{"compound": "InAlN2", "space_group": "Pmc21", "system": "cadmium dopant on an aluminum site (Cd_Al)", "method": "r2SCAN, against HSE06's band edges", "acceptor charge transition level referenced to the VBM [eV]": 0.85, "energy separation between the deepest defect level and the nearest band edge [eV]": 0.85}